ordered Hf1.5Ti1.5CN2 in #8, neutral C vacancy (next to 4 Hf and 2 Ti), 36-atom supercell, referenced to the pure elements by DFT-PBEsol => formation enthalpy 1.4 eV
ordered W0.5Mo0.5S1.25Se0.75 in #156, neutral W vacancy (next to 6 S), supercell size: 48 atoms by r2SCAN+rVV10 => average outward relaxation of the first-neighbor shell around the defect 0.031 angstrom, largest host-atom relaxation distance 0.095 angstrom
YScInN3 in I4mm by r2SCAN+rVV10 => formation energy per atom -1.4 eV per atom
IrCu in P4/mmm, (110) surface, 15.0 Å film by DFT-r2SCAN (remark: doubtful: it includes the strain energy of another functional's geometry) => γ_surf 2.3 J m⁻²
(111) NiSi2 surface in #225, 12.6 Å thin film by DFT (LDA) (remark: doubtful: it includes the strain energy of another functional's geometry) => γ_surf 1.3 J m⁻²
(110) B2 AgCd surface, 7.0 Å thin film by DFT (LDA) (remark: doubtful) => density of states within about 0.2 eV of the Fermi energy 0.371 states/eV per atom
WTiMo2Te8 in #8 by DFT-r2SCAN => density of states within about 0.4 eV of the Fermi energy 0.343 states/eV per atom
NbAl in #65 by DFT-PBEsol => density of states within about 0.4 eV of the Fermi energy 0.544 states/eV per atom
Cu2NiSn in #40 by MACE-MPA-0 (machine-learned potential) => compression modulus 123 GPa
(11-20) InBAsBi surface in #160, 6.2 Å thin film by WC (remark: doubtful) => density of states within about 0.2 eV of the Fermi energy 0.270 states/eV per atom
(010) ordered Ga0.25Al0.75P0.25Sb0.75 surface in #8, 10.6 Å thin film by PW91 => E_vac − E_CBM 4.2 eV
Cd3SeTe2 in I-4m2, (100) surface, 6.8 Å film by HSE06@PBE => computed band gap 2.1 eV
(11-20) Gd2O2Se surface in #164, 3.9 Å thin film by DFT-PBEsol => maximum local spin moment 6.772 μB
B2 RuAl in Pm-3m, In substituting for Al, 1 in 16 by SevenNet-l3i5 (machine-learned potential) => ΔE_sub 2.1 eV
Sc2In3AlN6 in #6, neutral N vacancy (next to 2 Al, 3 In and 1 Sc), supercell size: 24 atoms by DFT-r2SCAN => average outward relaxation of the first-neighbor shell around the defect 0.027 angstrom, largest host-atom relaxation distance 0.195 angstrom
In2NAs in R3m, Hg substituting for In (3-fold site), 1 in 14 by DFT-PBEsol => a 3.844 angstrom, unit-cell edge length c 19.89 angstrom, average distance from the dopant site to its 3 nearest neighbors 2.445 angstrom, volume change per atom -0.132 %
(10-10) 4H-ZnS surface, 13.3 Å thin film by DFT-r2SCAN => E_vac − E_CBM 3.8 eV; vs experiment: ZnS (phase not stated): electron affinity 3.9 eV (300 K)
epsilon-FeSi in #198 by DFT-PBEsol => formation energy per atom -0.6 eV per atom; vs experiment: formation enthalpy -19.2 kcal/mol (FeSi type)
hexagonal CdS by DFT-PBEsol => a 4.130 angstrom, unit-cell edge length c 6.721 angstrom, ρ 4.834 g/cm³, average nearest-neighbour interatomic distance 2.525 angstrom, average nearest-neighbor distance around S (CN = 4) 2.526 angstrom; vs experiment: a = 4.13, c = 6.74 Å (wurtzite, 300 K), density 4.82 g/cm³ (hexagonal, 298 K)
(100) Zr4CP4 surface in #139, 4.6 Å thin film by DFT-r2SCAN (remark: doubtful: it includes the strain energy of another functional's geometry) => γ_surf 0.8 J m⁻²
Ba2ZrSnO6 in I4/m by DFT-PBEsol => a 5.869 angstrom, unit-cell edge length c 8.301 angstrom
ZrSn2S6 in C2/m, sheet, 2 layers by r2SCAN+D3(BJ) => cleavage energy 0.3 J m⁻²
Sb4P3Cl3 in #6, S-on-Cl substitution (site 6 of 6), 8.33% S-doped by PBE+D3(BJ) => a 11.28 angstrom, b-axis length 3.835 angstrom, unit-cell edge length c 11.47 angstrom, average distance from the dopant site to its 2 nearest neighbors 2.504 angstrom, volume change per atom -0.648 %
B2 ScRu in Pm-3m, Zr substituting for Sc, 25% Zr by DFT-PBEsol => density of states within about 0.4 eV of the Fermi energy 0.657 states/eV per atom
Mg3CTe in #221, neutral Te vacancy, supercell size: 40 atoms by DFT-PBEsol => average outward relaxation of the first-neighbor shell around the defect -0.045 angstrom, largest host-atom relaxation distance 0.045 angstrom
Ag, film with its surfaces parallel to the (11-20) planes, thickness ≈ 7 Å by DFT-PBE => workfunction 4.3 eV
ZrTiCSe in #160, neutral Ti on the Zr site, supercell size: 28 atoms by DFT-PBEsol => density of states within about 0.4 eV of the Fermi energy 0.397 states/eV per atom
(001) Ru2Ir surface in #12, 18.7 Å thin film by vdW-DF-cx => density of states within about 0.2 eV of the Fermi energy 1.017 states/eV per atom
(11-20) δ-WN surface in #187, 10.0 Å thin film by DFT-PBEsol => DOS(E_F) 0.354 states/eV per atom
TiHfCN in #166, neutral N on the C site, 32-atom supercell, referenced to the pure elements by DFT-PBEsol => formation enthalpy -2.1 eV
(11-20) ordered Ga0.75Al0.25N surface in #156, 7.9 Å thin film by DFT (LDA) => VBM depth below vacuum 6.1 eV
ordered HgS0.5Te0.5 in #115, As-on-S substitution, doped at 1 in 8, biaxially strained by -0.5% in the (001) plane by DFT-PBE => computed HOMO-LUMO gap 0.000 eV